Calculated properties

TaN(100) (cubic, clean, distorted), Zr atom (bonded to 4 Cl, and to N and 2 Ta of the surface) of intact adsorbed ZrCl4, areal coverage of 0.65 per square nanometer by r²SCAN+rVV10 (remark: the thin slab distorts; the surface is metastable, as it has a lower form) => Zr-Cl bond length (min) 2.51 Å, largest bond length d(Zr–Cl) 2.56 Å, Zr(adsorbate)-N(surface) bond distance 2.17 Å, length of the shortest bond from zirconium to surface tantalum 2.90 Å, maximum Zr–Ta bond distance to the substrate 2.91 Å, z coordinate relative to the highest non-hydrogen atom of the slab without adsorbate 1.6 Å